[DFT (PBEsol)] BAs (space group F-43m), in biaxial tension in (100), equal strains in the plane, free along its normal (remark: not checked against measurements): theoretical biaxial strength at the first true-stress peak = 28.5 GPa, biaxial engineering strain ε_peak corresponding to the peak stress = 22 %